Simulation summary

monoclinic SrGeI4 (No. 11) / r2SCAN / high-frequency dielectric constant ε_∞ (r2SCAN): 4.82
monoclinic Rb2Nb2OSe5 (No. 4) / r2SCAN / high-frequency dielectric constant ε_∞ (r2SCAN): 5.73
orthorhombic Ag2CrO4 (No. 62) / r2SCAN / high-frequency dielectric constant ε_∞ (r2SCAN): 6.58
K4S3Cl2 (Pnma) / r2SCAN / high-frequency dielectric constant ε_∞ (r2SCAN): 3.03
trigonal Li2PdCl6 (No. 162) / r2SCAN / high-frequency dielectric constant ε_∞ (r2SCAN): 5.53
SnSeS (P21/m) / r2SCAN / high-frequency dielectric constant ε_∞ (r2SCAN): 7.07
trigonal K2TiF6 (No. 164) / r2SCAN / high-frequency dielectric constant ε_∞ (r2SCAN): 2.28
tetragonal LiLaF4 (No. 88) / r2SCAN / high-frequency dielectric constant ε_∞ (r2SCAN): 2.32
cubic Ba2ZnF6 (No. 225) / r2SCAN / high-frequency dielectric constant ε_∞ (r2SCAN): 2.48
elpasolite Cs2NaYF6 (Fm-3m) / r2SCAN / high-frequency dielectric constant ε_∞ (r2SCAN): 2.19
monoclinic PbBrCl3 (No. 11) / r2SCAN / high-frequency dielectric constant ε_∞ (r2SCAN): 4.30
monoclinic Mg(ClO2)2 (No. 5) / r2SCAN / high-frequency dielectric constant ε_∞ (r2SCAN): 2.68